DFT results

We ran MACE-MPA-0 (machine-learned potential) on ZrFeP [Pnma, No. 62] and found that its Voigt–Reuss–Hill shear modulus is 95.24 GPa, its Young's modulus E in the Hill approximation is 244.3 GPa, its ν_VRH is 0.282, its longitudinal sound speed in the polycrystalline material is 6.665 km/s, its isotropic aggregate VS is 3.670 km/s and its Debye temperature from elastic constants is 506.0 K. When SrCaIn₂Al₂Se₈ [P422, No. 89] is calculated with HSE06, the mass density is 4.417 g/cm³, the mean nearest-neighbour distance is 2.549 Å, the cell length a is 7.726 Å, the c-axis length is 6.570 Å and the mean Se–neighbor distance (2 nearest neighbors) is 2.503 Å. When a substitutional Bi impurity at the Mn site in InMnF₃ [P-1, No. 2] (1/6 substitution) is calculated with LDA (remark: not the ground state), the net μ_spin per cell is 24.09 μ_B and the largest atomic spin magnetic moment is 4.843 μ_B. When the Sr₃PdSn₃Bi₂ (10-10) surface [P-62m, No. 189] (14.1 Å thick) is calculated with WC (remark: doubtful: it includes the strain energy of another functional's geometry), the E_surf is 0.5 J m-2. We ran r²SCAN on Sn₂Ge₂RuP₄ [P1, No. 1] and found that its atomic volume is 20 Å³/atom. When Ba₂GeO₂Te₂ [P2₁/m, No. 11] is calculated with DD-RSH-CAM, the theoretical maximum gap around the Fermi energy is 2.152 eV and the theoretical highest occupied to lowest unoccupied eigenvalue gap is 2.152 eV. When a substitutional Ni impurity at the Pt site in Ba₂PtZn₂ [C2/m, No. 12] (1/6 substitution) is calculated with HSE03, the average DOS within approximately ±0.4 eV of the Fermi level is 0.593 states/eV per atom. When the ZrTaIr₂ (110) surface [P4/mmm, No. 123] (6.3 Å thick) is calculated with optB88-vdW (remark: doubtful: it includes the strain energy of another functional's geometry), the E_surf is 2.5 J m-2. When Zn₈CS₇ [P3m1, No. 156] (intermediate defect pair) is calculated with HSE06, the theoretical maximum gap around the Fermi energy is 2.964 eV and the theoretical highest occupied to lowest unoccupied eigenvalue gap is 0.000 eV. We ran MS-PBEl on ScPd5Te [P4/mmm] and found that its average DOS within approximately ±0.4 eV of the Fermi level is 0.371 states/eV per atom. We ran N12 on Nb substituting for Se in CuSeO4 [C2/c] (1 in 6) (remark: doubtful: it includes the strain energy of another functional's geometry) and found that its ΔE_sub is -5.1 eV. When Ni₅PdC₂ [C2, No. 5] is calculated with PET-OMat-S (machine-learned potential), the atomic volume is 10 Å³/atom.